{"formula": "amorphous SiO2 with 4.1 OH per nm²", "case": "reaction [C2H3O2]* + Hf(MeCp)2Me(OMe) → Me* + [C2H3O2]Hf(MeCp)2(OMe) (Hf(MeCp)2Me(OMe) = methoxo(methyl)bis(methylcyclopentadienyl)hafnium) at a full inhibitor layer of acetic acid (bound by AcOH + OH* → C2H3O2* + H2O; 3.4 per nm²), 1.45 nm² cell", "xc": "rev-vdW-DF2//r²SCAN+rVV10", "remark": "not checked against measurements; one patch of a glass that a learned potential made; the slab has a lower form", "reaction energy (from the separated reactants to the adsorbed products) [eV]": -1.47}
{"formula": "β-Si3N4", "case": "defect pair of an Al substitutional on Si and a missing N atom, charge -1, spin 1/2, on the N site with 3 Si at a mean 1.73 Å, about Cs symmetry, nucleus: N with 3 Si at 1.72 to 1.76 Å, 1.76 Å from the atom with the most spin, mean of 2 alike", "xc": "HSE", "principal ¹⁴N hyperfine value (smallest in size) [MHz]": 14.0, "principal ¹⁴N hyperfine value (middle in size) [MHz]": 14.2, "principal ¹⁴N hyperfine value (largest in size) [MHz]": 20.4, "core-polarization part of the isotropic ¹⁴N hyperfine coupling [MHz]": -1.70}
{"formula": "a-InGaZnO4 at a low density of 5.53 g/cm³", "case": "Ga atom (neighbours O at 1.78, 1.86 and 1.89 Å; nearest metal In at 2.89 Å; 1.71 Å from the defect) with the most spin in its sphere at an O vacancy (charge +1; the missing O was bonded to 1 In and 2 Ga; nearest metals Ga at 1.7 Å, In at 1.8 Å, Ga at 2.5 Å, Zn at 3.4 Å and In at 3.4 Å)", "xc": "r²SCAN", "remark": "not checked against measurements; a learned potential made the glass; this method's Ga and In couplings were 30 to 70% too small in two measured radicals; the isotropic part lacks core polarization; this form is never the stable one in HSE06", "isotropic ⁶⁹Ga hyperfine coupling [MHz]": 1159, "principal ⁶⁹Ga hyperfine value (smallest in size) [MHz]": 1099, "principal ⁶⁹Ga hyperfine value (middle in size) [MHz]": 1102, "principal ⁶⁹Ga hyperfine value (largest in size) [MHz]": 1277}
{"formula": "Ru deposition on the (0001) face of Ru via thermal ALD half-cycles of Ru(acac)3 and HCHO", "case": "doses: 10 Pa for 2 s then 100 Pa for 10 s, with 5 s purges, acac: acetylacetonate", "xc": "a mean-field microkinetic model on r²SCAN+rVV10//rev-vdW-DF2 (worse than guessing on published processes)", "remark": "this model missed its lab check; the model has no sink for the precursor's carbon, so any that stays limits growth; no growth of Ru, with solid C favoured; that may be false, as this functional puts deposition too far uphill", "net Ru growth per cycle (100 °C) [atoms/nm²]": 0.00, "net Ru growth per cycle (200 °C) [atoms/nm²]": 0.00}
{"formula": "bare Cu(111)", "case": "surface Cu atom (bonded to H and 9 Cu; level with the adsorbate-free surface's top heavy atom; one of 2 alike) beside reacted AlH3(NMe3) (split into C3H11AlN (on Cu) and H (on Cu)), coverage 1.14 per nm²", "xc": "r²SCAN on r²SCAN+rVV10 geometries", "remark": "other products may be lower", "Bader charge of Cu (ground state) [e]": 0.07, "Bader charge of Cu (with the core hole, counting its charge) [e]": 0.56, "range of the initial-state Cu 2p3/2 shifts over the like atoms (highest less lowest) [eV]": 0.14}
{"formula": "amorphous HfO2 with 6.7×10¹⁴ OH/cm²", "case": "reaction O-H* + Hf(NMe2)4 → O-Hf(NMe2)3* + HNMe2 (Hf(NMe2)4 = tetrakis(dimethylamido)hafnium) at a full inhibitor layer of butylphosphonic acid (bound by BuPO3H2 + OH* → PC4H10O3* + H2O; 3.3 per nm²), surface cell area 1.19 nm², p = 10 Pa", "xc": "transition-state theory on r²SCAN+rVV10", "remark": "not checked against measurements; from a constrained structure, not a true saddle; one patch of a glass that a learned potential made; with estimated vibrations", "log10 of the prefactor of the reaction from the adsorbed state in s⁻¹ (250 °C)": 9.9, "log10 of the rate constant of the reaction from the adsorbed state in s⁻¹ (250 °C)": -11.2}
{"formula": "Si", "sg": "Fd-3m, #227", "case": "PKA on the Si sublattice, 4-fold coordinated by Si, 144 atoms in the cell, 0 K, knock-on direction ≈3° from [-3-1-1] and 57° from an outward bond vector, Si atom 4.5 Å ahead and 0.2 Å off that line, one run with recoil energy 22.6 eV", "xc": "r²SCAN molecular dynamics", "distance of the struck atom from its site (at 3.63 fs) [Å]": 0.45, "distance of the struck atom from its site (at 5.5 fs) [Å]": 0.67, "distance of the struck atom from its site (at 7.42 fs) [Å]": 0.90, "distance of the struck atom from its site (at 11.45 fs) [Å]": 1.34, "distance of the struck atom from its site (at 16.72 fs) [Å]": 1.90, "distance of the struck atom from its site (at 24.66 fs) [Å]": 2.68}